Ta$_3$SiC (No. 63) by DFT (PBEsol) => density of states within about 0.2 eV of the Fermi level 0.415 states/eV per atom, shear modulus (Hill average) 133.0 GPa, Young's modulus (Hill average) 340.1 GPa, Poisson's ratio (Hill average) 0.278, longitudinal speed of sound in a polycrystal 5.591 km/s, transverse speed of sound in a polycrystal 3.100 km/s
Mo3SiC (Cmcm) by hybrid DFT (HSE06) => density of states within about 0.2 eV of the Fermi level 0.491 states/eV per atom
YZnSn$_2$ (No. 129) by DFT (PBEsol) => density of states within about 0.2 eV of the Fermi level 0.412 states/eV per atom
W2Mo (Cmcm), +0.8% biaxial strain in the (001) plane by DFT (r2SCAN) => density of states within about 0.2 eV of the Fermi level 0.450 states/eV per atom, energy relative to the unstrained cell 3.333 meV/atom, mean in-plane stress, positive in tension 3.993 GPa
L12 Fe3Pt (Pm-3m), +1.5% uniaxial strain along [110] by DFT (r2SCAN) (remark: doubtful: the cells may differ in a second way, such as a distortion that only some of them made, so their differences needn't come from the stated change) => density of states within about 0.2 eV of the Fermi level 0.675 states/eV per atom
In$_4$N$_2$PAs (No. 156) by revTPSS => density of states within about 0.2 eV of the Fermi level 0.130 states/eV per atom
ordered CdGe$_{0.5}$Si$_{0.5}$As$_2$ (No. 121) by DFT (PBEsol) => density of states within about 0.2 eV of the Fermi level 0.179 states/eV per atom
HgSnBi$_2$ (No. 225) by revTPSS (remark: doubtful) => density of states within about 0.2 eV of the Fermi level 0.654 states/eV per atom, mean Fermi velocity 8.267 10⁵ m/s
Fe$_5$PtCoNi$_3$ (No. 99), +1.6% biaxial strain in the (001) plane by DFT (PBEsol) => density of states within about 0.2 eV of the Fermi level 0.903 states/eV per atom, spin polarisation near the Fermi level -57.72 %, largest spin moment on one atom 2.703 μB, energy relative to the unstrained cell 3.934 meV/atom, mean in-plane stress, positive in tension 2.811 GPa
V6Ni3Pt (Amm2) by DFT (r2SCAN) => density of states within about 0.2 eV of the Fermi level 0.922 states/eV per atom
AuCdGa$_2$ (No. 63) by DFT (r2SCAN) => density of states within about 0.2 eV of the Fermi level 0.299 states/eV per atom
MgAl (C2/m) by MS0 => density of states within about 0.2 eV of the Fermi level 0.386 states/eV per atom
Hf3SSeTe4 (P3m1), at 6 GPa by rev-vdW-DF2 => density of states within about 0.2 eV of the Fermi level 0.301 states/eV per atom
Ag$_3$InSnBi (No. 146), +4.5% shear strain between [0001] and [1-100] by DFT (PBEsol) => density of states within about 0.2 eV of the Fermi level 0.358 states/eV per atom
TiPtSe$_2$Te$_2$ (No. 156), +1.5% uniaxial strain along [1-100] by r2SCAN+D3(BJ) => density of states within about 0.2 eV of the Fermi level 0.326 states/eV per atom, energy relative to the unstrained cell 1.569 meV/atom, uniaxial stress, positive in tension 1.315 GPa
NbAl6 (C2/m), +1.6% uniaxial strain along [001] by DFT (LDA) => density of states within about 0.2 eV of the Fermi level 0.485 states/eV per atom
Ba5Ga (P4/mmm) by DFT (r2SCAN) => density of states within about 0.2 eV of the Fermi level 1.408 states/eV per atom, shear modulus (Hill average) 5.30 GPa, Young's modulus (Hill average) 13.65 GPa, elastic constant C11 27.87 GPa, elastic constant C12 2.09 GPa, elastic constant C13 6.06 GPa
InAl$_2$C (No. 166) by vdW-DF3-opt2 => density of states within about 0.2 eV of the Fermi level 0.135 states/eV per atom
TiTa$_3$ (No. 225) by BEEF-vdW => density of states within about 0.2 eV of the Fermi level 1.790 states/eV per atom, mean Fermi velocity 4.019 10⁵ m/s
CaPdS$_2$O (No. 63), on the lattice of SrPdS2O by hybrid DFT (HSE06) => density of states within about 0.2 eV of the Fermi level 0.308 states/eV per atom
Pt3Ag5 (Cmmm) by TM => density of states within about 0.2 eV of the Fermi level 0.458 states/eV per atom
La2Pt5Si2 (P4/mmm), on the lattice of Y2Pt5Si2 by WC (remark: doubtful) => density of states within about 0.2 eV of the Fermi level 0.504 states/eV per atom
La$_2$Pt$_4$InSn$_3$ (No. 115) by DFT (PBEsol) (remark: doubtful) => density of states within about 0.2 eV of the Fermi level 0.533 states/eV per atom
Sr$_2$IrPtSi$_2$ (No. 115) by rSCAN => density of states within about 0.2 eV of the Fermi level 0.303 states/eV per atom
Pt$_6$GaSn (No. 225), at 6 GPa by hybrid DFT (HSE06) => density of states within about 0.2 eV of the Fermi level 0.350 states/eV per atom
tetragonal Mo$_2$B (No. 140), -1.5% biaxial strain in the (100) plane by DFT (r2SCAN) (remark: doubtful: the k-mesh, or the interpolation on it, may be too coarse) => density of states within about 0.2 eV of the Fermi level 0.651 states/eV per atom
LaScRu2O6 (R3) by MN15-L => density of states within about 0.2 eV of the Fermi level 0.417 states/eV per atom, spin polarisation near the Fermi level -99.96 %, largest spin moment on one atom 0.874 μB
Pd$_2$Al (No. 140) by DFT (PBEsol) => density of states within about 0.2 eV of the Fermi level 0.368 states/eV per atom
Mn$_4$CdGaC$_2$ (No. 187) by DFT (r2SCAN) => density of states within about 0.2 eV of the Fermi level 0.343 states/eV per atom, spin polarisation near the Fermi level -31.95 %, largest spin moment on one atom 2.834 μB
PdF$_3$ (No. 167), +2.4% biaxial strain in the (10-10) plane by DFT (PBEsol) => density of states within about 0.2 eV of the Fermi level 0.704 states/eV per atom, energy relative to the unstrained cell 2.641 meV/atom, mean in-plane stress, positive in tension 1.820 GPa
TiPt3 (Pmmn) by hybrid DFT (HSE06) => density of states within about 0.2 eV of the Fermi level 0.241 states/eV per atom
BaCo$_2$Si (No. 194), -1.2% biaxial strain in the (0001) plane by DFT (LDA) => density of states within about 0.2 eV of the Fermi level 1.200 states/eV per atom, spin polarisation near the Fermi level -41.41 %, largest spin moment on one atom 0.477 μB